First-principles data

orthorhombic ordered Mo0.5W0.5Pt2 in Pmmm, 1 + 1 superlattice | r²SCAN | density of states within about 0.4 eV of the Fermi energy 0.536 states/eV per atom
rhombohedral ordered Mo1.5W1.5Ge in R32, 1 + 1 superlattice | DFT-LDA | density of states within about 0.4 eV of the Fermi energy 0.491 states/eV per atom